Simulation summary

crystal; system; method; remark; reaction barrier measured from the adsorbed initial state [eV]; TS energy relative to isolated reactants [eV]; backward barrier [eV]
Si(110), with one H on each top Si atom; "etch step (*Si)(*SiH)SiF2 + HCl(g) → (*SiH)SiClF2 + *SiH (HCl breaking the Si-Si back bond; once the site has reacted with 1 HF), 1.25 nm² cell"; rev-vdW-DF2//r2SCAN+rVV10; r2SCAN+rVV10 missed its lab check on barriers; 1.76; 1.53; 2.93